First-principles data

Crystal, System, Theory, ⁶⁹Ga quadrupole coupling constant [MHz], Voronoi spin population of the atom [electrons]
hexagonal GaN, "(Li(Ga) + Sc(Ga)) complex, charge 0, spin 1, about Cs symmetry, nucleus: Ga with 4 N at 1.93 to 1.95 Å, 1.95 Å from the atom with the most spin, mean of 2 alike", PBEsol on HSE06 geometries, 10.2, 0.000